DFT results

Q: What does HSE06+SOC give for p-type transport in hexagonal LaPdAs (P6_3/mmc, no. 194)?
A: The Seebeck coefficient at 900 K (doping 1e+18 per cm³) is 5 μV/K, the Seebeck coefficient at 900 K (doping 1e+19 per cm³) is 6 μV/K, the Seebeck coefficient at 900 K (doping 1e+20 per cm³) is 17 μV/K and the Seebeck coefficient at 900 K (doping 1e+21 per cm³) is 34 μV/K.

Q: What does r2SCAN+SOC give for n-type conduction in rhombohedral CaTi(BO3)2 (R-3, no. 148) (remark: The electrons are so heavy that they may hop rather than move in bands, which the calculation assumes)?
A: The Seebeck coefficient at 300 K (doping 1e+18 per cm³) is -812 μV/K, the Seebeck coefficient at 300 K (doping 1e+19 per cm³) is -614 μV/K, the Seebeck coefficient at 300 K (doping 1e+20 per cm³) is -416 μV/K and the Seebeck coefficient at 300 K (doping 1e+21 per cm³) is -224 μV/K.

Task: estimate the r2SCAN+rVV10 result for orthorhombic Sr5Sn2P6 (Pbam, no. 55) (temp. 300 K).
Answer: frequency below which heat is carried (50%) 48 cm-1 and frequency below which heat is carried (90%) 112 cm-1

Task: estimate the r2SCAN result for L12 scandium trialuminide (temp. 600 K).
Answer: median free path (heat carriers) 13 nm, median speed (heat carriers) 3.8 km/s and median lifetime (heat carriers) 3.8 ps

Task: estimate the r2SCAN result for hexagonal lithium peroxide (P6_3/mmc, no. 194).
Answer: energy of formation -1.5 eV/atom
In the lab, it shows a formation enthalpy of -636 kJ/mol (hexagonal).

Q: What does r2SCAN+U give for monoclinic Ca3MnO4 (C2/m, no. 12)?
A: The rms displacement at 298 K (Ca, a) is 0.070 Å, the rms displacement at 298 K (Ca, b) is 0.068 Å, the rms displacement at 298 K (Ca, c) is 0.070 Å, the rms displacement at 298 K (Mn, a) is 0.084 Å, the rms displacement at 298 K (Mn, b) is 0.093 Å and the rms displacement at 298 K (Mn, c) is 0.088 Å.

Q: What does HSE06+SOC give for holes in BaB2S4 (Cc)?
A: The highest power factor over relaxation time (300 K) is 15 ×10¹⁰ W/(m K² s), the highest power factor over relaxation time (600 K) is 22 ×10¹⁰ W/(m K² s) and the highest power factor over relaxation time (900 K) is 22 ×10¹⁰ W/(m K² s).

Q: What does r2SCAN and r2SCAN+rVV10 give for orthorhombic PbICl (lead chloride iodide) (Pnma, no. 62)?
A: The static permittivity is 68.

Task: estimate the HSE06+SOC result for n-type conduction in tetragonal Ag2HgI4 (silver tetraiodomercurate) (I-4, no. 82).
Answer: highest power factor over relaxation time (with a coefficient of at least 100 microvolt per K, 300 K) 2.0 ×10¹⁰ W/(m K² s), highest power factor over relaxation time (with a coefficient of at least 100 microvolt per K, 600 K) 5.5 ×10¹⁰ W/(m K² s) and highest power factor over relaxation time (with a coefficient of at least 100 microvolt per K, 900 K) 14 ×10¹⁰ W/(m K² s)

Task: estimate the r2SCAN+rVV10 result for hexagonal La3CuGeSe7 (P6_3, no. 173) (temp. 600 K).
Answer: frequency below which heat is carried (50%) 32 cm-1 and frequency below which heat is carried (90%) 77 cm-1

Task: estimate the r2SCAN result for KBrO3 (R3m).
Answer: largest Pockels coefficient 3.98 pm/V, largest n3r 16.1 pm/V and largest n3r over the permittivity along the field 2.84 pm/V

Q: What does r2SCAN give for monoclinic Al4GeO8 (C2/m, no. 12) (temp. 300 K)?
A: The lattice thermal conductivity is 27 W/(m K), the isotopically pure lattice thermal conductivity is 27 W/(m K), the lattice thermal conductivity in 100 nm grains is 16 W/(m K), the lattice thermal diffusivity is 10 mm²/s, the isochoric heat capacity is 2.70 MJ/(m³ K) and the heat capacity weighted anharmonic linewidth percent of frequency is 0.83.

Task: estimate the r2SCAN+rVV10 result for Sr4SeS3 (P4/mmm) (at 600 K).
Answer: lattice thermal conductivity (a) 4.6 W/(m K), lattice thermal conductivity (b) 4.6 W/(m K) and lattice thermal conductivity (c) 3.4 W/(m K)

Q: What does r2SCAN give for rhombohedral Ba3Cr2S6 (R-3c, no. 167) (temp. 600 K)?
A: The frequency below which heat is carried (50%) is 45 cm-1 and the frequency below which heat is carried (90%) is 189 cm-1.

Task: estimate the r2SCAN+U result for orthorhombic FeSbO4 (iron antimonate) (Cmmm, no. 65) (temp. 600 K).
Answer: lattice thermal conductivity 13 W/(m K), isotopically pure lattice thermal conductivity 13 W/(m K), lattice thermal conductivity in 100 nm grains 9.2 W/(m K), lattice thermal diffusivity 3.8 mm²/s, isochoric heat capacity 3.41 MJ/(m³ K) and heat capacity weighted anharmonic linewidth percent of frequency 2.3

Q: What does r2SCAN give for tetragonal BeAl2SiN4 (I-42m, no. 121)?
A: The electronic permittivity is 4.26, the ionic permittivity is 4.32, the refractive index is 2.07, the birefringence is 0.001, the reflectance below the gap is 0.121 and the electronic polarisability is 9.36 Å³ per formula unit.

Task: estimate the r2SCAN+U result for monoclinic Sr2FePtO6 (P2_1/c, no. 14) (temp. 300 K).
Answer: cubic forces at classical thermal displacements percent of harmonic 16, four phonon percent of heat carrying phonons scattering 16 and tunnelling percent of conductivity 17

Q: What does r2SCAN give for orthorhombic CaB5O7F3 (Cmc2_1, no. 36) (remark: signs depend on the cell's orientation)?
A: The second-harmonic coefficient (d31) is -1.12 pm/V, the second-harmonic coefficient (d33) is 0.87 pm/V and the second-harmonic coefficient (d32) is 0.37 pm/V.

Q: What does r2SCAN give for trigonal BaPdPtO6 (P312, no. 149) (remark: may be too low, without LO-TO splitting)?
A: The highest phonon frequency is 657 cm-1.

Q: What does r2SCAN give for tetragonal Ag2MnInS4 (I-4, no. 82) (temp. 300 K)?
A: The cubic forces at classical thermal displacements percent of harmonic is 26, the four phonon percent of heat carrying phonons scattering is 34 and the tunnelling percent of conductivity is 5.

Q: What does r2SCAN give for Na3Al(HPO4)(PO4)(OH) (C2/m)?
A: The rms displacement at 298 K (H, a) is 0.142 Å, the rms displacement at 298 K (H, b) is 0.168 Å, the rms displacement at 298 K (H, c) is 0.151 Å, the rms displacement at 298 K (P, a) is 0.075 Å, the rms displacement at 298 K (P, b) is 0.076 Å and the rms displacement at 298 K (P, c) is 0.078 Å.

Task: estimate the HSE06+SOC result for CaPbO3 (Pnma).
Answer: undoped conductivity over relaxation time (900 K) 0.00020 ×10¹⁸ per Ω m s

Task: estimate the r2SCAN+U result for orthorhombic AgCoPdO4 (Imma, no. 74).
Answer: electron Frohlich coupling 0.262, electron polaron binding 16 meV, electron polaron mass 0.71 m_e and mean longitudinal polar phonon 60 meV

Q: What does r2SCAN give for monoclinic Rb2WO4 (rubidium tungstate) (C2/m, no. 12)?
A: The highest polar longitudinal frequency is 937 cm-1.